Calculated properties

At the DFT (r2SCAN) level, CuHg<sub>2</sub>AlS<sub>4</sub> (I-4) shows a density of 5.90 g/cm³, an energy above competing phases of 16 meV/atom and a cohesive energy of 3.12 eV/atom.
At the DFT (r2SCAN) level, Al<sub>2</sub>BN<sub>3</sub> (C2) shows a density of 3.30 g/cm³, an energy above competing phases of 373 meV/atom and a cohesive energy of 5.80 eV/atom.
At the r²SCAN+rVV10 level, BiCuVO6 (P-1) shows a density of 6.30 g/cm³, an energy above competing phases of 83 meV/atom and a cohesive energy of 4.74 eV/atom.
According to DFT (r2SCAN), Zr<sub>3</sub>Mn<sub>3</sub>N (Fd-3m) has a density of 6.68 g/cm³, an energy above competing phases of -7 meV/atom, a cohesive energy of 5.20 eV/atom and a states at Fermi level of 0.61 per eV per atom.
At the DFT (r2SCAN) level, ScMo<sub>2</sub>N<sub>3</sub> (Cmcm) shows a density of 7.42 g/cm³, an energy above competing phases of 87 meV/atom, a cohesive energy of 5.95 eV/atom and a states at Fermi level of 0.28 per eV per atom.
At the DFT (r2SCAN) level, Ge2SiO6 (P-421m) shows a density of 5.65 g/cm³ and a cohesive energy of 5.43 eV/atom.
According to DFT (r2SCAN), PtTi<sub>2</sub>O<sub>6</sub> (Pnnm) has a density of 6.74 g/cm³, an energy above competing phases of 12 meV/atom and a cohesive energy of 5.98 eV/atom.
At the DFT (r2SCAN) level, LaAg<sub>5</sub>In<sub>2</sub> (P2<sub>1</sub>/m) shows a density of 8.89 g/cm³, an energy above competing phases of 18 meV/atom, a cohesive energy of 3.13 eV/atom and a states at Fermi level of 0.42 per eV per atom.